When the reaction AlH2(N(CH3)2)* → AlH2* + N(CH3)2* on Al/Cu-terminated θ-CuAl2(101) is calculated with rev-vdW-DF2 (remark: this method missed its lab check), the E$_{TS}$ − E$_{IS}$, with the adsorbed reactant as initial state is 0.73 eV and the apparent activation barrier, referenced to the gas-phase reactant is -1.27 eV. When the splitting of H$_{2}$* into 2 H* on Al-terminated Al$_{3}$Ta(110) with I precoverage of 6.5 per nm² (1.4 nm² cell) is calculated with optB88-vdW//rev-vdW-DF2 (remark: the same calculation in rev-vdW-DF2 missed its lab check on clean surfaces' barriers; the layer has a lower arrangement that the search missed; the layer rearranges into a higher form than its reference, and a lower one may exist; the saddle is mainly another motion than the bond's breaking), the E$_{TS}$ − E$_{IS}$, with the adsorbed reactant as initial state is 0.82 eV and the apparent activation barrier, referenced to the gas-phase reactant is 0.75 eV. We ran optB88-vdW//rev-vdW-DF2 on the reaction RuCp2* → Ru(Cp)* + (Cp)* on Ru(0001) precovered with 3.8 CO per nm² (1.59 nm² cell) (remark: the same calculation in rev-vdW-DF2 missed its lab check on clean surfaces' barriers; the saddle is mainly another motion than the bond's breaking) and found that its E$_{TS}$ − E$_{IS}$, with the adsorbed reactant as initial state is 1.35 eV. We ran r2SCAN+rVV10//rev-vdW-DF2 on dissociation of adsorbed CoCl$_{2}$ into CoCl* and Cl* on the Co/Si-terminated (100) surface of CoSi at a Cl precoverage of 8.5 nm⁻² (1.17 nm² cell) (remark: the same calculation in rev-vdW-DF2 missed its lab check on clean surfaces' barriers; the surface itself rearranges; the energy of spin polarization is rev-vdW-DF2's; the layer rearranges into a higher form than its reference, and a lower one may exist; an adsorbed state may be short-lived; the barrier may be too high, as the path starts above the reactants' lowest state; only an estimate, as no saddle converged; the slab's lower magnetic state isn't used; may be off by tenths of an eV, from the treatment of spin) and found that its E$_{TS}$ − E$_{IS}$, with the adsorbed reactant as initial state is 1.04 eV. We ran rev-vdW-DF2 on CCHCHCHC* → CHCHC* + CHC* on aluminum-terminated D0₂₃-phase ZrAl$_{3}$(110) (remark: this method missed its lab check) and found that its E$_{TS}$ − E$_{IS}$, with the adsorbed reactant as initial state is 1.16 eV. When the elementary step Si$_{3}$H$_{8}$* → SiH$_{3}$SiH$_{2}$* + SiH$_{3}$* over the Si termination of TaSi$_{2}$(10$\bar{1}$2) covered by an additional 11.8 Si atoms per nm² (1.53 nm² cell) is calculated with rev-vdW-DF2 (remark: this method missed its lab check on clean surfaces' barriers), the E$_{TS}$ − E$_{IS}$, with the adsorbed reactant as initial state is 0.97 eV, the reverse E$_{a}$ relative to isolated adsorbed products is 2.26 eV and the apparent activation barrier, referenced to the gas-phase reactant is 0.31 eV. When the reaction Si3H8* → SiH3SiH2* + SiH3* on Ni-terminated δ-Ni2Si(100) (axes b < a < c) precovered with 2.9 CH2CHCH2 per nm² (1.05 nm² cell) is calculated with RPBE//rev-vdW-DF2 (remark: the layer rearranges into a higher form than its reference, and a lower one may exist; an adsorbate has partly split; it may split as it lands), the E$_{TS}$ − E$_{IS}$, with the adsorbed reactant as initial state is 0.72 eV. We ran rev-vdW-DF2 on the reaction NH3* → NH2* + H* on Mo(321) precovered with 1.2 PhEt per nm² (1.67 nm² cell, PhEt: ethylbenzene) (remark: this method missed its lab check on clean surfaces' barriers) and found that its E$_{TS}$ − E$_{IS}$, with the adsorbed reactant as initial state is 0.55 eV and its reverse E$_{a}$ relative to isolated adsorbed products is 2.02 eV. When the bond scission of adsorbed CH$_{3}$CHCH$_{2}$ that gives CH$_{2}$CHCH$_{2}$* and H* on iridium (100) is calculated with rev-vdW-DF2 (remark: this method missed its lab check), the E$_{TS}$ − E$_{IS}$, with the adsorbed reactant as initial state is 0.30 eV and the apparent activation barrier, referenced to the gas-phase reactant is -1.38 eV. We ran optB88-vdW//rev-vdW-DF2 on RuCl₂(CO)₃(ads) → RuCl₂(CO)₂(ads) + CO(ads) on RuAl(100) (Al termination, H precoverage 13.0 nm⁻²) (slab cell with a surface area of 1.07 nm²) (remark: the same calculation in rev-vdW-DF2 missed its lab check on clean surfaces' barriers; the layer rearranges into a higher form than its reference, and a lower one may exist; it may split as it lands; the barrier may be too high, as the path starts above the reactants' lowest state) and found that its E$_{TS}$ − E$_{IS}$, with the adsorbed reactant as initial state is 0.74 eV. When Rh(hfac)(CO)$_{2}$* → Rh(hfac)(CO)* + CO* on Rh(111) + 10.2 Si/nm² (1.57 nm² cell, hfac: hexafluoroacetylacetonate) is calculated with rev-vdW-DF2 (remark: this method missed its lab check on clean surfaces' barriers; the surface itself rearranges; the barrier may be too high, as the path starts above the reactants' lowest state), the E$_{TS}$ − E$_{IS}$, with the adsorbed reactant as initial state is 1.19 eV. We ran RPBE//rev-vdW-DF2 on the reaction SiHCl3* → SiCl3* + H* on Si-terminated CoSi2(111) precovered with 6.3 CH2CHCH2 per nm² (1.12 nm² cell) (remark: the surface itself rearranges; the barrier may be too high, as the path starts above the reactants' lowest state; the layer rearranges into a higher form than its reference, and a lower one may exist; the search may have missed a lower arrangement of the layer; the barrier may be too low, as DFT didn't follow the whole path; the reactant is unbound in this method, so this means little) and found that its E$_{TS}$ − E$_{IS}$, with the adsorbed reactant as initial state is 2.89 eV.